Computed values

## CsBe2I5 [C2]
PET-OMat-S (machine-learned potential) results
lowest zone-centre optic mode frequency (negative when imaginary): 26.71 cm-1

## Cr2Ir3Cu [P4/mmm]
SevenNet-0 (machine-learned potential) results
lowest zone-centre optic mode frequency (negative when imaginary): 63.30 cm-1

## Ti4W5 [P-3m1], +2% biaxial strain in the (10-10) plane
PET-OMAD-S (machine-learned potential) results
strain energy Es: 7.077 meV per atom
average in-plane stress (σxx + σyy)/2 (tensile > 0): 3.678 GPa

## Ge2HfSi2Ti3 [No. 6], ε = +1.5% along [001], all other strain components zero
PET-MAD-S 1.6 (machine-learned potential) results
strain energy Es: 2.299 meV per atom
stress along the uniaxial loading direction (positive for tension): 3.047 GPa

## Ta2GaSi [P63/mmc]
DFT (r2SCAN) results
cell volume per atom: 17 Å^3/atom

## Hf2MoO10W [No. 6], biaxial ε∥ = -0.5%, (001) plane
DFT (r2SCAN) results
a-axis lattice constant: 6.400 Å
lattice parameter b: 3.744 Å
unit-cell parameter c: 7.452 Å
crystallographic density Dx: 7.409 g/cc
average nearest-neighbor distance: 1.879 Å
shortest O–X distance (X in the first shell): 1.707 Å

## Ag2CuF4 [No. 64], (001) plane strained biaxially by +1%, remaining dimensions unchanged
PBEsol+DMFT results
calculated energy gap: 2.0 eV

## CdO2S12Si4Sr4Zn [No. 81], +2% [100] uniaxial strain
DFT (PBEsol) results
strain energy Es: 1.703 meV per atom
stress along the uniaxial loading direction (positive for tension): 1.229 GPa

## Pb3Si13 [No. 160], -1.5% [0001] uniaxial strain
DFT (r2SCAN) results
electronic DOS in a window of about ±0.4 eV centered on the Fermi energy: 0.112 states/eV per atom
strain energy Es: 2.328 meV per atom
stress along the uniaxial loading direction (positive for tension): -2.184 GPa

## Au5CuIn2 [No. 25], biaxial ε∥ = +2%, (010) plane
DFT (PBEsol) results
remark: doubtful: the k-mesh, or the interpolation on it, may be too coarse
electronic DOS in a window of about ±0.2 eV centered on the Fermi energy: 0.301 states/eV per atom

## FeSi-type chromium monosilicide, biaxial ε∥ = +3%, (110) plane
TPSS results
remark: doubtful: the average over energy may be far from the value at the Fermi level itself, and can even change the other way
electronic DOS in a window of about ±0.2 eV centered on the Fermi energy: 1.114 states/eV per atom

## LiO2Ta [No. 194]
WC results
calculated energy gap: 1.9 eV